Li₂CuUSe₄ [P2/m]; hybrid DFT (HSE06); calculated bandgap energy: 0.3 eV
Rb₂TiPoS₂ [Cmcm]; r²SCAN+rVV10; calculated bandgap energy: 0.9 eV
C₂₀H₈S₂ [P2₁/c]; hybrid DFT (HSE06); calculated bandgap energy: 2.4 eV
Mn2PtTe6 [P-31m]; hybrid DFT (HSE06); calculated bandgap energy: 0.0 eV
Hg4SiS6 [Cc]; hybrid DFT (HSE06); calculated bandgap energy: 1.3 eV
Mn3B7O13F [R3c]; hybrid DFT (HSE06); calculated bandgap energy: 5.2 eV
C₁₁H₁₄N₂O₄ [P2₁]; r²SCAN+rVV10; calculated bandgap energy: 2.1 eV
Na₂SrNpBr₈ [P2/m]; hybrid DFT (HSE06); calculated bandgap energy: 2.3 eV